Simulation summary

- Zr4Ti3N7 [P-1], neutral zirconium on the titanium site (site 1 of 2), 28-atom cell: DFT-r2SCAN density of states within about 0.4 eV of the Fermi level 0.367 states/eV per atom
- Sr4MoO6 [R-3c], indium on the strontium site (6-fold site), 1 in 16: DFT-PBEsol density of states within about 0.4 eV of the Fermi level 0.298 states/eV per atom, spin polarisation near the Fermi level 73.00 %, net spin moment of the cell 8.998 μB, largest spin moment on one atom 1.292 μB